First-principles data

We ran r2SCAN ΔSCF on a Zn atom (with a share of the trapped electrons; neighbours O at 1.93, 2.00 and 2.05 Å; nearest metal Zn at 2.43 Å; 4.16 Å from the defect) at interstitial H (charge -1; as a hydroxyl; nearest metals Zn at 2.4 Å, Zn at 2.4 Å, Zn at 2.5 Å, Zn at 2.6 Å and Zn at 2.6 Å) in amorphous In-Zn oxide (In:Zn = 1:5) (remark: not checked against measurements; a learned potential made the glass; it may ionize in a larger cell; metals trap two of the electrons, and in HSE06 such forms are almost never as stable as charge +1; includes a lasting rearrangement of the glass; without the cell's charged background, about 0.2 eV higher per unit of positive charge) and found that its Zn 2p core-level binding energy shift relative to the Zn average in the defect-free film is -0.21 eV.
We ran r2SCAN ΔSCF on Nb replacing Hf complexed with S replacing O (Nb_Hf–S_O) in m-hafnia (charge +1, on the O site with 3 Hf at 2.04 to 2.14 Å, atom: S with 1 Nb at 2.32 Å, 4 Hf at 2.41 to 3.19 Å and 9 O at 2.64 to 2.99 Å, part of the defect) (remark: such values missed their lab check, which had only other elements) and found that its S 2p core-level shift with respect to S_O in the 0 charge state is 0.49 eV, its S 2p BE shift due to initial-state effects, relative to the S-on-O defect at q = 0 is 0.64 eV and its final-state component of the S 2p CLS (vs. S_O with q = 0) is -0.15 eV.
We ran rev-vdW-DF2 on Al(CH3)2Cl adsorbed on Al/Co-terminated CoAl(110) precovered with 6.6 Cl per nm² (0.91 nm² cell) (remark: this method missed its lab check on clean surfaces; an adsorbed state may be short-lived) and found that its energy of adsorption (negative = exothermic) is -0.31 eV.
When a short-circuited thin-film capacitor of (001)-oriented P4mm PbTiO3 contacted by the RuO2 planes of two SrRuO3(001) electrodes (17 cation planes thick, ending in PbO, cubic perovskite SrRuO3 strained to fit the film, abrupt single-domain model, with Ca in place of all the outermost cations at its top interface, at the bottom electrode) is calculated with TASK on r2SCAN+rVV10 geometries (remark: the same calculation in r2SCAN+rVV10 missed its lab check; sensitive to spin; a band edge is near the Fermi level in r2SCAN+rVV10, so carriers may spill into the film; includes any change in the interface's bonding), the ferroelectric modulation of the electron barrier height (polarisation away from minus towards the electrode) is 1.33 eV.